Simulation summary

TaYO₄ (I4₁/amd) | PET-OMAD-S (machine-learned potential) | elastic constant C44 28.68 GPa | highest zone-centre vibration of the computed cell 914.6 cm⁻¹ | Poisson's ratio (Hill average) 0.360 | longitudinal speed of sound in a polycrystal 5.447 km/s | transverse speed of sound in a polycrystal 2.550 km/s | elastic Debye temperature 350.9 K
BaRbSb (P6₃/mmc) | PET-OMat-S (machine-learned potential) | elastic constant C44 9.77 GPa | Poisson's ratio (Hill average) 0.384 | longitudinal speed of sound in a polycrystal 2.457 km/s | transverse speed of sound in a polycrystal 1.065 km/s | elastic Debye temperature 102.4 K
TiAg₄Te₄ (I-42m) | PET-OMAD-S+D3(BJ) (machine-learned potential) | elastic constant C44 6.82 GPa | Poisson's ratio (Hill average) 0.417 | longitudinal speed of sound in a polycrystal 3.177 km/s | transverse speed of sound in a polycrystal 1.197 km/s | elastic Debye temperature 134.8 K
B₆P₂AsSb₃ (P3m1) | PBEsol | elastic constant C44 94.22 GPa | Poisson's ratio (Hill average) 0.181 | Vickers hardness (empirical estimate) 15.23 GPa | longitudinal speed of sound in a polycrystal 7.034 km/s | transverse speed of sound in a polycrystal 4.389 km/s | elastic Debye temperature 584.0 K
GaTi₂Sb₃ (P-4m2) | PET-OMAD-S (machine-learned potential) | elastic constant C44 68.74 GPa | Poisson's ratio (Hill average) 0.224 | longitudinal speed of sound in a polycrystal 4.973 km/s | transverse speed of sound in a polycrystal 2.967 km/s | elastic Debye temperature 361.7 K
K₂Mg₂PBi (P4mm) | PET-MAD-S 1.6 (machine-learned potential) | elastic constant C44 14.59 GPa | Poisson's ratio (Hill average) 0.202 | longitudinal speed of sound in a polycrystal 3.839 km/s | transverse speed of sound in a polycrystal 2.346 km/s | elastic Debye temperature 251.3 K
InGa3Al4Sb8 (R3m) | MACE-MPA-0 (machine-learned potential) | elastic constant C44 20.54 GPa | Poisson's ratio (Hill average) 0.292 | Vickers hardness (empirical estimate) 3.601 GPa | longitudinal speed of sound in a polycrystal 4.122 km/s | transverse speed of sound in a polycrystal 2.236 km/s | elastic Debye temperature 237.5 K
Cd₄SSe₂Te (I-42m) | PET-MAD-S 1.6+D3(BJ) (machine-learned potential) | elastic constant C44 20.90 GPa | Poisson's ratio (Hill average) 0.371 | longitudinal speed of sound in a polycrystal 3.517 km/s | transverse speed of sound in a polycrystal 1.592 km/s | elastic Debye temperature 174.2 K
Cd4MnSeTe4 (R3m) | PET-OMat-S (machine-learned potential) (remark: not the ground state) | elastic constant C44 11.66 GPa | Poisson's ratio (Hill average) 0.338 | longitudinal speed of sound in a polycrystal 3.213 km/s | transverse speed of sound in a polycrystal 1.588 km/s | elastic Debye temperature 163.6 K
Al₂CaC₂ (P-3m1) | PET-MAD-S 1.6 (machine-learned potential) | elastic constant C44 103.2 GPa | Poisson's ratio (Hill average) 0.168 | longitudinal speed of sound in a polycrystal 9.432 km/s | transverse speed of sound in a polycrystal 5.960 km/s | elastic Debye temperature 828.2 K
ZnSb₂Se (R3m) | PBEsol+D3 | elastic constant C44 14.74 GPa | Poisson's ratio (Hill average) 0.332
BaAgAu2Ga (I-4m2) | PET-OMat-S (machine-learned potential) | elastic constant C44 14.08 GPa | Poisson's ratio (Hill average) 0.407 | longitudinal speed of sound in a polycrystal 2.752 km/s | transverse speed of sound in a polycrystal 1.090 km/s | elastic Debye temperature 126.2 K
SnZnHf₄N₂ (P-6m2) | SevenNet-l3i5 (machine-learned potential) | elastic constant C44 61.27 GPa | Poisson's ratio (Hill average) 0.331 | longitudinal speed of sound in a polycrystal 4.332 km/s | transverse speed of sound in a polycrystal 2.176 km/s | elastic Debye temperature 288.1 K
InNi₆Ti (P4/mmm) | PET-OMat-S (machine-learned potential) | elastic constant C44 100.8 GPa | Poisson's ratio (Hill average) 0.306 | longitudinal speed of sound in a polycrystal 5.588 km/s | transverse speed of sound in a polycrystal 2.953 km/s | elastic Debye temperature 425.6 K
Ga₃AgAs₂Te₂ (P-4m2) | PBEsol | elastic constant C44 28.32 GPa | Poisson's ratio (Hill average) 0.319 | longitudinal speed of sound in a polycrystal 3.936 km/s | transverse speed of sound in a polycrystal 2.029 km/s | elastic Debye temperature 227.9 K
Al₃PAsSb (P3m1) | PET-OMAD-S (machine-learned potential) | elastic constant C44 29.31 GPa | Poisson's ratio (Hill average) 0.288 | Vickers hardness (empirical estimate) 4.808 GPa | longitudinal speed of sound in a polycrystal 5.470 km/s | transverse speed of sound in a polycrystal 2.987 km/s | elastic Debye temperature 344.1 K
NiPt3Au4 (R-3m) | MACE-MPA-0 (machine-learned potential) | elastic constant C44 32.12 GPa | highest zone-centre vibration of the computed cell 180.1 cm⁻¹ | energy of mixing from PtAu and NiAu in the R-3m structure -7.940 meV/atom | Poisson's ratio (Hill average) 0.389 | longitudinal speed of sound in a polycrystal 3.619 km/s | transverse speed of sound in a polycrystal 1.545 km/s
Ga₄MgSr (P-6m2) | PET-OMAD-S (machine-learned potential) | elastic constant C44 25.63 GPa | Poisson's ratio (Hill average) 0.297 | longitudinal speed of sound in a polycrystal 3.837 km/s | transverse speed of sound in a polycrystal 2.060 km/s | elastic Debye temperature 249.7 K
Cd₃MgGe₈ (R-3m) | MACE-MPA-0 (machine-learned potential) | elastic constant C44 4.77 GPa | highest zone-centre vibration of the computed cell 215.3 cm⁻¹ | energy of mixing from MgGe2 and CdGe2 in the R-3m structure 3.243 meV/atom | Poisson's ratio (Hill average) 0.395 | longitudinal speed of sound in a polycrystal 3.136 km/s | transverse speed of sound in a polycrystal 1.307 km/s
Zr₃C₂N (P-3m1) | MACE-MPA-0 (machine-learned potential) | elastic constant C44 188.6 GPa | Poisson's ratio (Hill average) 0.219 | longitudinal speed of sound in a polycrystal 8.693 km/s | transverse speed of sound in a polycrystal 5.213 km/s | elastic Debye temperature 733.4 K
Gd₃Te₂Se (P-3m1) | PET-OMat-S (machine-learned potential) (remark: not the ground state) | elastic constant C44 45.35 GPa | Poisson's ratio (Hill average) 0.328 | longitudinal speed of sound in a polycrystal 3.380 km/s | transverse speed of sound in a polycrystal 1.710 km/s | elastic Debye temperature 186.1 K
Pd₃Si (Pm-3m) | HISS | elastic constant C44 85.94 GPa | Poisson's ratio (Hill average) 0.339 | longitudinal speed of sound in a polycrystal 5.340 km/s | transverse speed of sound in a polycrystal 2.636 km/s | elastic Debye temperature 365.4 K
CuMoHf₂ (P4/mmm) | PET-MAD-S 1.6 (machine-learned potential) | elastic constant C44 55.22 GPa | Poisson's ratio (Hill average) 0.323 | longitudinal speed of sound in a polycrystal 3.975 km/s | transverse speed of sound in a polycrystal 2.034 km/s | elastic Debye temperature 260.9 K
Sn3Ge7 (R3m) | PET-OMAD-S (machine-learned potential) | elastic constant C44 17.84 GPa | Poisson's ratio (Hill average) 0.312 | Vickers hardness (empirical estimate) 3.363 GPa | longitudinal speed of sound in a polycrystal 3.858 km/s | transverse speed of sound in a polycrystal 2.017 km/s | elastic Debye temperature 226.1 K